Crystal	Case	Theory	Remark	Thermochemical threshold energy at 0 K [eV]
gas-phase dissociative ionization e⁻ + ZrF2(NMe2) → ZrF2 + NMe2⁺ + 2 e⁻	-	r²SCAN-D4//ωB97X-D3(BJ)	not checked against measurements; a ground state's spin is unsure; the ion is taken intact, though it has a lower isomer	12.59
gas-phase dissociative ionization e⁻ + InCl2(OPh) → InCl2⁺ + OPh + 2 e⁻	-	B2GP-PLYP-D3(BJ)//ωB97X-D3(BJ)	not checked against measurements; spin-contaminated	10.55
dissociation of an isolated GaClBr2 molecule into GaClBr and Br⁻ upon capture of a free electron	-	CCSD(T)//ωB97X-D3(BJ)	not checked against measurements	0.28
the gas-phase ion-pair formation e⁻ + IrH(chd) → IrH⁻ + chd⁺ + e⁻	chd: 1,3-cyclohexadiene	ωB97M-V//ωB97X-D3(BJ)	not checked against measurements	9.66
fragmentation of gaseous Rh(OAc)2 into Rh(OAc) and OAc⁻ upon electron capture	-	B2GP-PLYP-D3(BJ)//ωB97X-D3(BJ)	not checked against measurements	0.80
the gas-phase dissociative ionization e⁻ + AsH(SiH3) → AsH + SiH3⁺ + 2 e⁻	-	B2GP-PLYP-D3(BJ)//ωB97X-D3(BJ)	not checked against measurements	10.58
gas-phase EI fragmentation pathway FeCl2(CO)2 + e⁻ → FeCl(CO)2 + Cl⁺ + 2e⁻	-	B2GP-PLYP-D3(BJ)//ωB97X-D3(BJ)	not checked against measurements; a ground state's spin is unsure; spin-contaminated	16.28
the gas-phase dissociative ionization e⁻ + Co2(CO)8 → Co(CO)4⁺ + Co(CO)4 + 2 e⁻	-	r²SCAN-D4//ωB97X-D3(BJ)	not checked against measurements; the double hybrid and the other functionals disagree; a ground state's spin is unsure	9.43
gas-phase dissociative electron attachment e⁻ + SiMe2(NiPr2) → SiMe(NiPr2) + CH3⁻	-	B2GP-PLYP-D3(BJ)//ωB97X-D3(BJ)	not checked against measurements	2.07
the gas-phase dissociative electron attachment e⁻ + Ru(EtCp)Et(CO) → RuEt(CO) + EtCp⁻	-	PBE0-D3(BJ)//ωB97X-D3(BJ)	not checked against measurements	2.39
gas-phase dissociative electron attachment e⁻ + Cr(acac) → Cr + acac⁻	acac: acetylacetonato	B2GP-PLYP-D3(BJ)//ωB97X-D3(BJ)	not checked against measurements	0.81
dissociation of an isolated CuCl(C2H4) molecule into Cu(C2H4) and Cl⁻ upon capture of a free electron	-	PBE0-D3(BJ)//ωB97X-D3(BJ)	not checked against measurements	1.56
TiH2⁺ (rearranged) + F + 2e⁻ channel in the electron ionization of gas-phase TiH2F	-	r²SCAN-D4//ωB97X-D3(BJ)	not checked against measurements	13.28
dissociative attachment process e + CoF(CO)3 → F + Co(CO)3⁻ in the gas phase	-	B2GP-PLYP-D3(BJ)//ωB97X-D3(BJ)	not checked against measurements; the double hybrid and the other functionals disagree; a ground state's spin is unsure; spin-contaminated	-0.75
the gas-phase ion-pair formation e⁻ + CFClBrI → CClBrI⁺ + F⁻ + e⁻	-	r²SCAN-D4//ωB97X-D3(BJ)	not checked against measurements	8.70
gas-phase dissociative electron attachment e⁻ + NEt3 → CH3CHN(CH2CH3)2 + H⁻	parent molecule: triethylamine	r²SCAN-D4//ωB97X-D3(BJ)	not checked against measurements	2.89
the gas-phase ion-pair formation e⁻ + ClNO → NCl⁺ + O⁻ + e⁻	-	B2GP-PLYP-D3(BJ)//ωB97X-D3(BJ)	not checked against measurements	14.67
gas-phase ion-pair formation e⁻ + SiF3(OtBu) → SiF3⁻ + OtBu⁺ (rearranged) + e⁻	-	B2GP-PLYP-D3(BJ)//ωB97X-D3(BJ)	not checked against measurements	9.02
gas-phase dissociative ionization e⁻ + Hf(NMe2)2(OH)2 → Hf(NMe2)(OH)2⁺ + NMe2 + 2 e⁻	-	ωB97M-V//ωB97X-D3(BJ)	not checked against measurements	9.92
the gas-phase dissociative electron attachment e⁻ + ZrOI → ZrI⁻ + O	-	B2GP-PLYP-D3(BJ)//ωB97X-D3(BJ)	not checked against measurements; spin-contaminated	6.85
gas-phase ion-pair formation e⁻ + 1-C4F8 → CF3CFCFCF2⁺ + F⁻ + e⁻	parent molecule: octafluoro-1-butene	B2GP-PLYP-D3(BJ)//ωB97X-D3(BJ)	not checked against measurements	9.47
gas-phase dissociative electron attachment e⁻ + MoCl2(PMe3)2 → MoCl(PMe3)2 + Cl⁻	-	PBE0-D3(BJ)//ωB97X-D3(BJ)	not checked against measurements; a ground state's spin is unsure	1.09
gas-phase dissociative ionization e⁻ + AcOMe → CH3C(O)OCH2⁺ + H + 2 e⁻	parent molecule: methyl acetate	r²SCAN-D4//ωB97X-D3(BJ)	-	11.30
gas-phase dissociative electron attachment e⁻ + YH(NHMe)2 → Y(NHMe)2⁻ + H	-	r²SCAN-D4//ωB97X-D3(BJ)	not checked against measurements	2.35
dissociation of an isolated BiOF molecule into BiF and O⁻ upon capture of a free electron	-	B2GP-PLYP-D3(BJ)//ωB97X-D3(BJ)	not checked against measurements	2.35
reaction MoFCl4(g) + e⁻ → MoCl4⁺(g) + F(g) + 2e⁻	-	B2GP-PLYP-D3(BJ)//ωB97X-D3(BJ)	not checked against measurements	11.98
the gas-phase dissociative ionization e⁻ + SnF4(CO) → SnF3(CO) + F⁺ + 2 e⁻	-	r²SCAN-D4//ωB97X-D3(BJ)	not checked against measurements	22.14
electron-impact ion-pair formation from gas-phase WOS2 giving WS2⁺ and O⁻	-	CCSD(T)//ωB97X-D3(BJ)	not checked against measurements; some of this molecule's thresholds have a large triples correction	13.11
the gas-phase dissociative ionization e⁻ + TiCl3(SMe) → TiCl3⁺ + SMe + 2 e⁻	-	r²SCAN-D4//ωB97X-D3(BJ)	not checked against measurements	11.57
gas-phase EI fragmentation pathway SbCl2Br + e⁻ → SbCl2 + Br⁺ + 2e⁻	-	PBE0-D3(BJ)//ωB97X-D3(BJ)	not checked against measurements	14.57
dissociation of an isolated HfCl3(OSiH3) molecule into HfCl2(OSiH3) and Cl⁻ upon capture of a free electron	-	ωB97M-V//ωB97X-D3(BJ)	not checked against measurements	1.71
the gas-phase dissociative electron attachment e⁻ + InMe(vinyl) → InMe + C2H3⁻	-	B2GP-PLYP-D3(BJ)//ωB97X-D3(BJ)	not checked against measurements	0.81